{"formula": "MoCrSr2O6", "sg": "C2/m, monoclinic", "xc": "hybrid DFT (HSE06)", "calculated energy gap [eV]": 1.17}
{"formula": "TiCdNa2F8", "sg": "Cmmm, orthorhombic", "xc": "hybrid DFT (HSE06)", "calculated energy gap [eV]": 5.49}
{"formula": "NpHgTl2I6", "sg": "R3, rhombohedral", "xc": "hybrid DFT (HSE06)", "calculated energy gap [eV]": 1.51}
{"formula": "Ru2K4OCl10", "sg": "I4/mmm, tetragonal", "xc": "hybrid DFT (HSE06)", "calculated energy gap [eV]": 1.57}